{"compound": "Si substituting for Al at the Σ5 (310)[001] symmetric tilt grain boundary in θ-CuAl₂", "system": "one solute atom per 0.91 nm²", "method": "r2SCAN", "remark": "not checked against measurements", "Rice-Wang change in work of separation per solute atom, solute left in its as-cleaved position (negative if embrittling) [eV]": -0.05, "ΔW_sep (solute at its as-cleaved surface site) [J m⁻²]": -0.01, "solute segregation energy to the free surface of CuAl₂, substitutional bulk reference, no migration to another surface site after cleavage (negative favours segregation) [eV]": -0.27}
{"compound": "Si-terminated tetragonal WSi₂(112) with one W atom 3.1 Å below the surface replaced by C", "system": "C relaxes off the site", "method": "BEEF-vdW on rescaled rev-vdW-DF2 geometries", "remark": "the same calculation in rev-vdW-DF2 missed its lab check on pure metals; a host atom moved far off its site; metastable, as a structure with a displaced host atom lies lower", "substitutional defect formation energy (μ_C from gaseous CH₄ minus 2 H₂, μ_W from bulk solid W) [eV]": 5.55}
{"compound": "a-InGaZnO₄", "system": "Ga atom (bonded to 4 O; 2.99 Å from the defect) at an O vacancy holding one H (charge -1; as H on metal; the missing O was bonded to 1 In and 2 Zn; nearest metals Zn at 1.9 Å, In at 2.2 Å, Zn at 2.4 Å, Ga at 3.0 Å and Zn at 3.5 Å)", "method": "r2SCAN", "remark": "such values missed their lab check; a learned potential made the glass; metals trap two of the electrons, and in HSE06 such forms are almost never as stable as charge +1", "⁷¹Ga quadrupole coupling constant (C_Q) [MHz]": 15.6, "ηQ": 0.23}
{"compound": "gaseous Hf(NCO)⁺", "system": "singlet, cation of: (isocyanato)hafnium", "method": "r2SCAN-D4//ωB97X-D3(BJ)", "electronic energy difference (triplet minus singlet) [eV]": 0.15}
{"compound": "amorphous phase of In-Ga-Zn-O with 5:1:6 cation stoichiometry", "system": "Zn atom (bonded to 4 O at 1.95 to 2.04 Å) (the lower in coupling of 2 such), defect-free, quenched sample 4", "method": "r2SCAN with semicore states", "remark": "such values missed their lab check; a learned potential made the glass", "⁶⁷Zn quadrupole coupling constant (C_Q) [MHz]": 11.4}
{"compound": "Mg₂Rh", "space_group": "#139", "system": "averaged over orientations, single crystal with fully diffuse surfaces", "method": "RPBE + a Boltzmann size-effect model", "remark": "not checked against measurements; its bulk resistivity comes from a calculation that missed its lab check", "295 K resistivity of a square nanowire, 5 nm × 5 nm cross-section [μΩ·cm]": 33.1, "295 K resistivity of a square nanowire, 10 nm × 10 nm cross-section [μΩ·cm]": 20.0, "295 K resistivity of a square nanowire, 20 nm × 20 nm cross-section [μΩ·cm]": 13.3, "295 K resistivity of a square nanowire, 50 nm × 50 nm cross-section [μΩ·cm]": 9.25}
{"compound": "D022 HfGa₃", "space_group": "#139", "method": "r2SCAN + SOC", "remark": "not checked against measurements", "electron-phonon coupling parameter": 0.298, "transport electron-phonon coupling constant λtr along a": 0.320, "λtr,c": 0.292, "ω_log [meV]": 14.3}
{"compound": "gaseous CF3CH=CHF", "system": "name: (E)-1,3,3,3-tetrafluoropropene", "method": "ωB97M-V without VV10//ωB97X-D3(BJ)", "permanent dipole moment (PDM) [D]": 1.17, "mean static electronic polarizability volume α′ [Å³]": 6.21}
{"compound": "CH₃CCH* → CH₂CCH* + H* step on the Si-terminated PtSi(011) slab (axes b < a < c)", "method": "harmonic transition-state theory on rev-vdW-DF2", "remark": "this method missed its lab check on barriers; no saddle, as the path falls straight to the products", "log10(k1/s⁻¹), forward step, T = 200 °C": -0.7, "log10(k1/s⁻¹), forward step, T = 300 °C": 1.8, "log10(k1/s⁻¹), forward step, T = 400 °C": 3.5, "common logarithm of the rate constant of the back reaction in s⁻¹ per site, at 300 °C and unit coverages": 4.4, "base-10 logarithm of the reactive sticking coefficient at 300 °C": 0.0}
{"compound": "beta-Ga₂O₃", "system": "Ni_Ga defect, on the 4i site with 6 O neighbours at a mean 2.00 Å", "method": "r2SCAN with HSE06 band edges", "remark": "this method missed its lab check", "most positive stable charge state [e]": 1, "lowest stable defect charge state [e]": -1}
{"compound": "Si₀.₅Ge₀.₅(001)-(2×1) at the Si in-plane lattice parameter (ε = −2.0%), otherwise clean", "system": "reaction H* + H* → H2(g) (recombinative desorption) at neighbouring atoms of two dimers in one row (Si-H and Si-H), 2.36 nm² cell", "method": "r2SCAN+rVV10", "remark": "one random arrangement of the alloy", "zero-point energy difference between transition state and initial state [eV]": -0.13, "zero-point vibrational energy (ZPVE) correction to the reaction energy for forming the separated products [eV]": -0.16}
{"compound": "α-Al₂O₃", "system": "Hᵢ-Hᵢ pair, charge -1, spin 1/2, about C1 symmetry", "method": "PBEsol on HSE06 geometries", "remark": "this charge is never the stable one", "total spin-up minus spin-down population of the Al atoms [electrons]": 0.03, "total spin-up minus spin-down population of the H atoms [electrons]": 0.61, "total spin-up minus spin-down population of the O atoms [electrons]": 0.36}
{"compound": "GaSb-I", "system": "Ge_Sb defect", "method": "DD-RSH-CAM + a hydrogenic model with r2SCAN's band mass", "remark": "an unsure finite-size correction; spin-orbit coupling matters here, and is left out; this method missed its lab check", "(0/−1) thermodynamic transition level above the valence band edge [eV]": 0.02, "(0/−1) thermodynamic transition level below the conduction band edge [eV]": 1.00, "expt.": "GaSb (F-43m): defect level above the valence band = 9.5 meV (for Ge, acceptor, Sb site)"}
{"compound": "4H-SiC", "system": "Zn_Si defect, 4H polytype, charge 0, spin 1, on the hexagonal site of Si, about Cs symmetry, nucleus: Si with 4 C at 1.87 to 1.90 Å, 3.71 Å from the atom with the most spin, mean of 2 alike", "method": "HSE06", "remark": "rough, as it's sensitive to the k-mesh; the isotropic part lacks core polarization", "A_iso(²⁹Si) [MHz]": 12.4, "²⁹Si anisotropic HFCC A_aniso (A∥ = A_iso + 2A_aniso) [MHz]": -1.15}
{"compound": "rearranged form of bare C54-TiSi2(001), after adsorbing 3.8 H per nm²", "system": "1.57 nm² cell", "method": "r2SCAN+rVV10", "mean net atomic charge (Bader) before modification, surface Si that gains 1 added H neighbors [e]": -0.61, "mean net atomic charge (Bader) after modification, surface Si with 1 added H neighbors [e]": 0.12, "mean length of the intact back bonds to Si, Ti before the modification (surface Si bonded to 1 H of the added atoms) [Å]": 2.567, "mean length of the intact back bonds to Si, Ti after the modification (surface Si bonded to 1 H of the added atoms) [Å]": 2.577}
{"compound": "cleavage of the Ge–Si bond by aqueous OH⁻ in the GeH(OH)₂-SiH₃ cluster model of SiGe", "system": "3 further explicit waters, etchant at 1 mol/L, associative path", "method": "ωB97M-V/SMD//B3LYP-D4", "remark": "this method missed its lab check", "electronic energy of the exit-channel complex relative to the separated-reactant asymptote [kJ/mol]": -76.2}
{"compound": "amorphous phase of In-Ga-Zn-O with 1:3:2 cation stoichiometry", "system": "Zn atom (neighbours O at 1.94, 1.94, 1.98 and 2.07 Å; nearest metal Ga at 2.97 Å; 2.38 Å from the defect) at interstitial H (charge +1; as a hydroxyl; nearest metals Zn at 2.4 Å, Zn at 2.5 Å, In at 2.6 Å, Zn at 2.7 Å and Zn at 3.0 Å)", "method": "HSE06 ΔSCF on r2SCAN geometries", "remark": "not checked against measurements; a learned potential made the glass; without the cell's charged background, about 0.2 eV higher per unit of positive charge", "Zn 2p BE shift vs. mean Zn BE of the defect-free film [eV]": 0.04}
{"compound": "bare W(110) surface", "system": "N atom (in C6H17N3Si; bonded to 2 C and Si, and to W of the surface; N-C 1.47 to 1.48 Å, N-Si 1.85 Å, N-surface W 2.31 Å) of reacted SiH(NMe2)3 (split into C6H18N3Si (on W) and H (on W)), coverage 0.88 per nm²", "method": "r2SCAN+rVV10", "remark": "other products may be lower", "Δz above the uppermost heavy atom of the adsorbate-free surface [Å]": 2.4}
{"compound": "germanium (space group Fd-3m) with a substitutional aluminum concentration of 1.4×10²¹ atoms/cm³ (3.12 at.%)", "system": "periodic array of neutral dopants, at the undoped r2SCAN lattice, no spin-orbit coupling, conduction band edge taken at L", "method": "r2SCAN", "remark": "the same calculation in HSE06 missed its lab check", "optical bandgap increase of the undoped host with as many holes in a homogeneous neutralizing background [eV]": 0.935, "optical mass m_opt with the acceptors replaced by host atoms and jellium at the same hole count [m₀]": 0.318, "unscreened plasma energy of the pristine host with as many holes and a uniform compensating background charge [eV]": 2.43}
{"compound": "an isolated pair of neutral Cl and Ni atoms", "system": "lowest electronic state found, head-on collision, by centre-of-mass energy", "method": "scalar-relativistic LDA", "remark": "not checked against measurements", "closest-approach distance at 1000 eV [Å]": 0.4829, "closest-approach distance at 3000 eV [Å]": 0.324}
{"compound": "polar orthorhombic (Pca21) HfO2 with Y on 6.25% of the cation sites and Nb on 6.25% of the cation sites", "system": "(001) film at +2% biaxial strain, one quasi-random Hf28Y2Nb2O64 cell, single domain, axis 1 the long one and 3 along the polarization as counted from fluorite", "method": "r2SCAN", "remark": "not checked against measurements", "stiffness coefficient C44 [GPa]": 85, "stiffness coefficient C55 [GPa]": 56, "stiffness coefficient C66 [GPa]": 98}
{"compound": "zinc blende GaN with Hf on 12.5% of the cation sites and compensating vacancies on 4.17% of the cation sites", "system": "stress-free, one quasi-random Ga40Hf6N48 cell", "method": "PBEsol", "remark": "not checked against measurements", "energy referenced to the wurtzite polymorph [meV per formula unit]": 41.7}
{"compound": "PtAl₂", "space_group": "#225", "system": "Clᵢ defect", "method": "LAK + defect scattering theory", "remark": "not checked against measurements; a host atom left its site as it relaxed", "specific residual resistivity (dilute limit) [μΩ cm per at.%]": 13.7}
{"compound": "an isolated pair of neutral Br and Zr atoms", "system": "lowest electronic state found, relative to the separate atoms", "method": "scalar-relativistic CCSD(T)", "remark": "not checked against measurements", "pair interaction energy at an interatomic distance of 0.9 Å [eV]": 274.6, "pair interaction energy at an interatomic distance of 1 Å [eV]": 181.8, "pair interaction energy at an interatomic distance of 1.1 Å [eV]": 121.6, "pair interaction energy at an interatomic distance of 1.2 Å [eV]": 81.65, "pair interaction energy at an interatomic distance of 1.3 Å [eV]": 54.55, "pair interaction energy at an interatomic distance of 1.4 Å [eV]": 35.53}